DFT results

[DFT (PBEsol)] CdHgS₃SeZn₂ (Pm), +1.2% biaxial strain in the (001) plane: volume = 23.0 Å³/atom
[HISS] IrV (Pm3̄m): density of states within about 0.2 eV of the Fermi level = 0.391 states/eV per atom, spin polarisation near the Fermi level = 97.79 %, largest spin moment on one atom = 1.737 μB
[r2SCAN meta-GGA] AgO₂Tl (C2/m): lattice constant a = 5.935 Å, lattice constant b = 3.427 Å, lattice constant c = 6.699 Å, density = 8.782 g/cm³, mean distance to the nearest neighbour = 2.123 Å, mean distance from Tl to its 6 nearest neighbours = 2.278 Å
[HSE06 hybrid DFT] C₄TaTi₃ (Pm3̄m) (remark: doubtful: it includes the strain energy of another functional's geometry): energy of formation = -1.01 eV/atom
[CAM-B3LYP] BrF₄I₃Rb₄ (Amm2): calculated band gap = 5.61 eV
[r2SCAN meta-GGA] BIn₂P₃ (I4̄m2): lowest optical phonon at the zone centre (negative if imaginary) = 57.93 cm⁻¹, mean lattice thermal conductivity at 300 K = 12.89 W/(m K), lattice thermal conductivity across the c axis at 300 K = 13.63 W/(m K), mean lattice thermal conductivity at 300 K with a single isotope of each element = 12.94 W/(m K)
[r2SCAN meta-GGA] AlInLi₂S₃Se (P1): mean electronic relative permittivity = 4.500, long-wavelength refractive index (mean over directions) = 2.121
[r²SCAN+SOC] AuCu₅Ga₂ (I4/mmm): volume = 13.0 Å³/atom